{"formula": "bare cubic TaN(100), distorted", "case": "surface Ta atom (bonded to 5 N and H, and to C of the adsorbate; 0.7 Å below the adsorbate-free surface's top heavy atom) beside intact adsorbed Pt(MeCp)Me3, coverage 0.65 per nm²", "xc": "RPBE ΔSCF on r2SCAN+rVV10 geometries", "remark": "its lab check passed, but had no case like this; the thin slab distorts; the surface is metastable, as it has a lower form; partly dissociated, with a bond stretched by over 18%; the slab is probably too thin, so it may be 0.4 eV off; its calibration, in a metal, may not carry over", "core-level Ta 4f7/2 binding energy (from the Fermi level, calibrated to one measured line) [eV]": 23.90}
{"formula": "beta-silicon nitride", "sg": "No. 176", "case": "Al-Mg pair (Al(Si)–Mg(Si)), in its lowest form at each charge", "xc": "HSEsol", "remark": "the pair may not be bound; not checked against measurements", "relaxation volume (charge -2, Fermi level at the valence band top) [Å³]": 14.3, "relaxation volume (charge -2, Fermi level at the conduction band bottom) [Å³]": 10.1}
{"formula": "PF* → F* + P* over mixed nickel/silicon-terminated NiSi(010) (axes b < a < c)", "xc": "r2SCAN+rVV10//rev-vdW-DF2", "remark": "the same calculation in rev-vdW-DF2 missed its lab check", "activation barrier from the adsorbed reactant [eV]": 0.91}
{"formula": "clean (110) facet of InP", "case": "etch step *PH + HF(g) → F (on 1 In) + *PH-H (HF splitting its H-F bond; once the site has reacted with 1 HF), 1.47 nm² cell", "xc": "HSE06-D3(BJ)//r2SCAN+rVV10", "remark": "its k-points omit Γ, so the gap may be too wide; the saddle covers only a later part of the step", "calculated gap of the thin slab with its surface states (at the transition state) [eV]": 2.29}